Formula; Space group; Theory; Remark; Mixing energy relative to Na5HF4 and Na5HCl4 in the C2/m structure [meV atom⁻¹]
Na5HCl3F; Cm, No. 8; vdW-DF2; doubtful: it includes the strain energy of another functional's geometry; 33.28
Na5HCl2F2; C2/m, No. 12; r2SCAN meta-GGA; doubtful: the cell and its end members may not have kept one structure; 57.53